triclinic BaAu2F12 (barium gold fluoride) (P1) by r2SCAN+rVV10 => gap slope with pressure -71.3 meV/GPa, computed gap slope with log volume 1.45 eV, computed least direct gap slope with log volume 1.45 eV, hydrostatic bulk modulus 20.4 GPa
Hf2Cr4Ge3C3 (C2/c) by r2SCAN meta-GGA => plasma frequency 2.28 eV, rms Fermi velocity 2.29 ×10⁵ m/s, resistivity times mean free path 23.6 ×10⁻¹⁶ Ω m², lowest plasma frequency 1.73 eV, highest plasma frequency 2.64 eV, resistivity times mean free path along best axis 18.8 ×10⁻¹⁶ Ω m²